First-principles data

reaction of adsorbed hfac with adsorbed H₂O to give adsorbed Hhfac and adsorbed OH on Rh(100), Hhfac: hexafluoroacetylacetone (enol), hfac: hexafluoroacetylacetonate by harmonic transition-state theory on optB88-vdW//rev-vdW-DF2 (remark: the same calculation in rev-vdW-DF2 missed its lab check on barriers; a lower minimum lies just before the saddle) → log10 of the forward rate constant in s⁻¹ (200 °C, per site at unit coverages) 10.8, log10 of the forward rate constant in s⁻¹ (300 °C, per site at unit coverages) 10.8, log10 of the forward rate constant in s⁻¹ (400 °C, per site at unit coverages) 10.7
CHCCCHCHO(ads) → CHCCCHCO(ads) + H(ads) on the Ir(100) surface by harmonic transition-state theory on RPBE//rev-vdW-DF2 → log10 of the forward rate constant in s⁻¹ (200 °C) 9.5, log10 of the forward rate constant in s⁻¹ (300 °C) 10.2, log10 of the forward rate constant in s⁻¹ (400 °C) 10.8, log10 of the backward rate constant in s⁻¹ (300 °C, per site at unit coverages) 4.6
reaction AlH3(N(CH3)3)* → AlH3* + N(CH3)3* on Mo(110) precovered with 2.3 acac per nm², 1.75 nm² cell, acac: acetylacetonate by harmonic transition-state theory on optB88-vdW//rev-vdW-DF2 (remark: the same calculation in rev-vdW-DF2 missed its lab check on clean surfaces' barriers; it may split as it lands; the layer has a lower arrangement that the search missed; only an estimate, as no saddle converged; may be too fast, as any rise to the separated fragments isn't counted) → log10 of the forward rate constant in s⁻¹ (200 °C) 0.3, log10 of the forward rate constant in s⁻¹ (300 °C) 2.8, log10 of the forward rate constant in s⁻¹ (400 °C) 4.6
reaction Ru(cymene)(tmm)* + O* → Ru(cyclo[C(CH(CH3)2)CHCHC(CH2)CHCH])(tmm)* + OH* on Ru(0001) precovered with 7.5 O per nm², 1.59 nm² cell, cymene: p-cymene, tmm: trimethylenemethane by harmonic transition-state theory on optB88-vdW//rev-vdW-DF2 (remark: the same calculation in rev-vdW-DF2 missed its lab check on clean surfaces' barriers; may be too fast, as any rise to the separated fragments isn't counted) → log10 of the forward rate constant in s⁻¹ (200 °C, per site at unit coverages) -3.7, log10 of the forward rate constant in s⁻¹ (300 °C, per site at unit coverages) -1.0, log10 of the forward rate constant in s⁻¹ (400 °C, per site at unit coverages) 0.9
reaction Ru(Cp)* → Ru(cyclo[CCHCHCHCH])* + H* on Al/Ru-terminated RuAl(110) by harmonic transition-state theory on RPBE//rev-vdW-DF2 → log10 of the forward rate constant in s⁻¹ (200 °C) 1.0, log10 of the forward rate constant in s⁻¹ (300 °C) 3.0, log10 of the forward rate constant in s⁻¹ (400 °C) 4.4
the reaction Al(iPr-amd)(C2H5)* → Al(C2H5)* + iPr-amd* on Al-terminated NiAl(100), iPr-amd: N,N'-diisopropylacetamidinate by harmonic transition-state theory on r²SCAN+rVV10//rev-vdW-DF2 (remark: the same calculation in rev-vdW-DF2 missed its lab check on barriers; DFT didn't follow the whole path) → log10 of the forward rate constant in s⁻¹ (200 °C) 2.3, log10 of the forward rate constant in s⁻¹ (300 °C) 4.2, log10 of the forward rate constant in s⁻¹ (400 °C) 5.6, log10 of the backward rate constant in s⁻¹ (300 °C, per site at unit coverages) -1.3